DFT results

Within PBE0-D3(BJ), gaseous MgCpI is found to have a distance from the central Mg to the ligand C atom of 2.293 Å, a distance from the central Mg to the ligand I atom of 2.549 Å, an intrinsic atomic orbital charge on the central Mg of 1.60 e and a Q_Bader of the central Mg of 1.65 e. Within ωB97X-D3(BJ), gaseous MgEtCl⁺ (doublet, cation of: chloro(ethyl)magnesium) is found to have a centre-to-ligand Mg–C distance of 2.272 Å, a Mg–Cl interatomic distance of 2.122 Å and a C-Mg-Cl bond angle of 174 °.